DFT results

[MACE-MPA-0 (machine-learned potential)] intermetallic YCoGa5 [P4/mmm], point defect Mn_Co, site fraction 1/4: substitution energy = 0.78 eV
[DFT-LDA] zirconium molybdenum sulfide ZrMoS4 [Pmma], neutral point defect V_S (next to 1 Mo and 2 Zr), 24-atom supercell: density of states within about 0.4 eV of the Fermi level = 0.503 states/eV per atom
[GGA-PBE] Bi4AsTe4I [C2/m], (010) surface, 8.7 Å film: surface energy = 0.27 J/m2
[SevenNet-0 (machine-learned potential)] Sc2InN3 [P-3m1], Ge substituting for In, under +3% of biaxial strain in the (0001) plane ({111} on the underlying cubic axes), 1 in 4: substitution energy = 0.87 eV
[GGA-PBEsol] CuPt-ordered In2PAs [R3m]: volume = 26.8 Å³/atom
[PET-OMAD-S (machine-learned potential)] Au2TlGa3 [Fmm2]: shear modulus (Hill average) = 15.81 GPa, Young's modulus (Hill average) = 44.14 GPa, highest zone-centre vibration of the computed cell = 181.1 cm⁻¹, Poisson's ratio (Hill average) = 0.396, longitudinal speed of sound in a polycrystal = 2.814 km/s, transverse speed of sound in a polycrystal = 1.166 km/s
[DFT-LDA] titanium monoboride (TiB) [Pnma], (001) slab, t_film = 9.0 Å: mean distance to the nearest neighbour = 1.996 Å, distance between the film's outermost nuclei = 7.889 Å, shortest distance between two atoms = 1.722 Å
[GGA-PBE] rubidium platinum oxide Rb3PtO2 [P42/mnm]: energy of formation = -0.92 eV/atom
[PBE0@PBE] wurtzite SiGe, neutral point defect Ge_Si, 36-atom supercell: calculated widest gap near the Fermi level = 1.550 eV, calculated gap between filled and empty levels = 1.550 eV; vs expt.: Si0.5Ge0.5 (alloy, amorphous): optical gap 1.45 eV (film, hydrogenated a-Si,Ge:H, about 50 at.% Ge, glow discharge, Tauc plot)
[PET-OMat-S (machine-learned potential)] NbVAs2Br2 [Cm] (remark: doubtful: it includes the strain energy of another functional's geometry): energy of formation = -0.41 eV/atom
[GFN1-xTB (tight binding)] NbSe2, neutral Nb vacancy in a sheet, 36-atom cell: density of states within about 0.4 eV of the Fermi level = 0.851 states/eV per atom
[HSE06 hybrid DFT] Hg5Se4Te(100) [I-4m2], t_film = 8.8 Å: calculated band gap = 1.16 eV
[r2SCAN meta-GGA] hcp iridium(0001), t_film = 20.0 Å (remark: doubtful: it includes the strain energy of another functional's geometry): surface energy = 2.38 J/m2
[r2SCAN meta-GGA] FeCoNi, (100) film, about 12 Å thick ({0001} on the underlying hexagonal axes), with Pt for the outermost Co: density of states within about 0.2 eV of the Fermi level = 0.670 states/eV per atom, spin polarisation near the Fermi level = -56.69 %, largest spin moment on one atom = 2.789 μB
[GGA-PBE] lithium niobium sulfide Li3NbS4 [P-43m]: energy of formation = -1.15 eV/atom
[MEAM (force field)] intermetallic PtCu5(100) [C2/m], t_film = 5.2 Å: surface energy = 1.26 J/m2